Compound; Space group; Case; Theory; Remark; Highest Γ-point phonon frequency [cm⁻¹]
Li₄UO₅; I4/m, No. 87; biaxially strained by +0.75% in the (001) plane; N12; without LO-TO splitting; 713
As₂Se₃; -; 2D sheet; PBEsol; without LO-TO splitting; 257
IrPd; I41/amd; -; HISS; without LO-TO splitting; 253
ZnNiN; P4/mmm, No. 123; -; PBEsol; without LO-TO splitting; 822